DFT results

r2SCAN predicts that a (100) slab of H-type La2Si2O7 (remark: perhaps lowered by a distortion) has a surface energy per unit area of 0.8 J/m^2.

r2SCAN gives a (30-1) slab of Ba3Pt2Zn2As4 [C2/m] (remark: perhaps lowered by a distortion) a surface energy per unit area of 0.5 J/m^2.

r2SCAN predicts that the (110) surface of Mn3SnH [Pm-3m] has a surface energy per unit area of 1.3 J/m^2.

r2SCAN+rVV10 predicts that a (011) slab of PbS [Pnma] has a surface energy per unit area of 0.3 J/m^2.

r2SCAN predicts that a (012) slab of Zr6MnZn5 [Immm] (without spin polarization) has a surface energy per unit area of 1.8 J/m^2.

r2SCAN gives a (11-20) slab of Sc6CoSb2 [P-62m] a surface energy per unit area of 1.1 J/m^2.

r2SCAN predicts that the (211) surface of TiGe2O6 [P42/mnm] has a surface energy per unit area of 1.0 J/m^2.

r2SCAN gives the (113) surface of ScTiGe4 [Amm2] a surface energy per unit area of 1.1 J/m^2.